DFT results

RuPt (No. 166), (11-20)-oriented surface, 5.4 Å film
functional: DFT (PBEsol)
work function φ: 5.02 eV

Hf2NbCN2 (No. 107)
functional: TM
density of electronic states g(E) within roughly 0.4 eV on either side of the Fermi level: 0.315 states/eV per atom

Y2Rh2Zn (No. 15), (010)-oriented surface, 8.0 Å film
functional: DFT (PBEsol)
specific surface energy: 1.56 J/m2

Pt5AgSi (No. 123), neutral Pt vacancy (11-fold site), 28-atom cell
functional: DFT (r2SCAN)
density of electronic states g(E) within roughly 0.4 eV on either side of the Fermi level: 0.672 states/eV per atom

Mo3Si4C7 (No. 160)
functional: DFT (r2SCAN)
density of electronic states g(E) within roughly 0.4 eV on either side of the Fermi level: 0.341 states/eV per atom

Mo3Co2NiSi3 (No. 156)
functional: PET-OMat-S (machine-learned potential)
mean atomic volume: 14.4 Å^3/atom

palmierite-type Ba3Nb2O8, S dopant on an O site (5-fold site), 12.5% S
functional: hybrid DFT (HSE06)
calculated width of the largest electronic gap close to EF: 5.052 eV
calculated E_LUMO − E_HOMO: 5.052 eV

Pd2Ga2Al, (10-10) surface slab, about 11 Å thick (on the ordered crystal's own axes), with Sn for the outermost Ga
functional: HSEsol
density of electronic states g(E) within roughly 0.2 eV on either side of the Fermi level: 0.340 states/eV per atom

GdCo2B2, (101) surface slab, about 10 Å thick, with Pt for the outermost Co
functional: DFT (r2SCAN)
work function φ: 5.23 eV

ScMnRuSi2 (I-4m2), neutral Si-on-Sc antisite, 25-atom cell
functional: DFT (r2SCAN)
avg. 1NN radial relaxation around the defect (+ outward, − inward): 0.004 Å
greatest distance moved by any host atom: 0.064 Å

GeSi2O6 (No. 15), vanadium dopant on a Ge site, 1 in 4
functional: DFT (r2SCAN)
total spin magnetic moment of the cell: 1 μB
maximum site-projected spin moment: 0.804 μB

Sn4S6SeTe (No. 8), neutral S vacancy (site 4 of 4), 24-atom cell
functional: RS-DDH
calculated width of the largest electronic gap close to EF: 0.736 eV
calculated E_LUMO − E_HOMO: 0.736 eV

stannite Cu2HgSnTe4, Br dopant on a Te site, 1 in 16
functional: r2SCAN+D3(BJ)
substitution energy: -0.09 eV

MgCdS2 (No. 33), (100)-oriented surface, 3.5 Å film
functional: DFT (LDA)
conduction band minimum below the vacuum level: 3.66 eV

In8Bi4SeS3 (No. 21)
functional: AM05
density of electronic states g(E) within roughly 0.4 eV on either side of the Fermi level: 0.322 states/eV per atom

LaRhBN (No. 129)
functional: DFT (PBEsol)
density of electronic states g(E) within roughly 0.2 eV on either side of the Fermi level: 0.225 states/eV per atom
Hill shear modulus: 74.02 GPa
polycrystalline Young's modulus (Hill): 195.4 GPa
c11: 245.6 GPa
c12: 148.3 GPa
c13: 131.5 GPa

Sr2Ca4La (No. 156), neutral Ca vacancy (next to 6 Ca and 6 Sr), 28-atom cell, from the pure elements
functional: PET-MAD-S 1.6 (machine-learned potential)
ΔEf: 1.01 eV

tetragonal LiYF4, La dopant on an Y site, 1 in 4
functional: r2SCAN0
calculated width of the largest electronic gap close to EF: 11.31 eV
calculated E_LUMO − E_HOMO: 11.31 eV
observed: undoped LiYF4 (scheelite, I41/a): band gap = 10.0 eV

Nb6ZrV2Cr3 (No. 65)
functional: DFT (PBEsol)
crystallographic density Dx: 8.109 g cm⁻³
mean NN distance: 2.658 Å
cell length a: 4.363 Å
b: 13.31 Å
c-axis length: 6.393 Å
mean nearest-neighbour (NN) distance of vanadium for a coordination number of 8: 2.762 Å

tetragonal ADA (H6AsNO4), C dopant on a N site, 1 in 4
functional: MACE-MPA-0 (machine-learned potential)
remark: doubtful: the cell's symmetry or starting geometry may have kept it from a lower structure
substitution energy: 2.93 eV

Ni3V2O8 (Cmce), Zn substituting for V, 1 in 4
functional: vdW-DF-cx
calculated E_LUMO − E_HOMO: 0.051 eV

Fe4Ni, (10-11) surface slab, about 8 Å thick ({733} on the underlying cubic axes)
functional: GAM
work function φ: 3.99 eV

Y3Te2Se (No. 139), (110)-oriented surface, 8.9 Å film
functional: DFT (LDA)
density of electronic states g(E) within roughly 0.2 eV on either side of the Fermi level: 0.565 states/eV per atom

Mo2RuTe4 (No. 2)
functional: DFT (PBEsol)
remark: without LO-TO splitting
highest optical phonon frequency at Γ: 290 cm^-1